AgScCs2Cl6 (P4/mmm) / PET-OMat-S (machine-learned potential) (remark: without LO-TO splitting) / highest zone-center phonon 291 cm-1